formula; symmetry; system; functional; result
Hf2ZrNbO8; Pmm2; +1% biaxial strain in the (001) plane; PET-OMAD-S (machine-learned potential); "E_strained − E_unstrained 3.984 meV/atom; average in-plane stress (tensile positive) 5.816 GPa"
orthorhombic Sc4YN5; Immm; biaxial ε_∥ = +0.8%, (001) plane; r²SCAN; "E_strained − E_unstrained 2.012 meV/atom; average in-plane stress (tensile positive) 3.597 GPa"
tetragonal AlTlH4; I4/mcm; +4.5% equibiaxial strain in (001), other strain components zero; PW91; "E_strained − E_unstrained 8.831 meV/atom; average in-plane stress (tensile positive) 2.860 GPa"
trigonal ordered HfS1.5Se0.5; P3m1; shear strain of +1.12% between the [0001] and [11-20] directions; MACE-MPA-0+D3(BJ) (machine-learned potential); "E_strained − E_unstrained 0.060 meV/atom; shear stress τ 0.080 GPa"
CuAu-ordered CuInS2; P-4m2; +2% uniaxial strain along [100], other dimensions held; PET-OMAD-S (machine-learned potential); "E_strained − E_unstrained 3.032 meV/atom; uniaxial stress (tension positive) 2.308 GPa"
Heusler TiFe2Sn; Fm-3m; +3.38% shear strain between [001] and [110]; PBE; "E_strained − E_unstrained 5.296 meV/atom; shear stress τ 3.669 GPa"
tetragonal ordered MgSe0.25Te0.75; P-4m2; biaxial ε_∥ = -0.75%, (100) plane; MACE-MPA-0 (machine-learned potential); "E_strained − E_unstrained 0.739 meV/atom; average in-plane stress (tensile positive) -0.489 GPa"
Sb4S3SeTe2; -; freestanding sheet, +2% uniaxial strain along the shortest lattice vector; PBEsol; "E_strained − E_unstrained 2.248 meV/atom; uniaxial membrane stress (negative in compression) 1.280 N/m"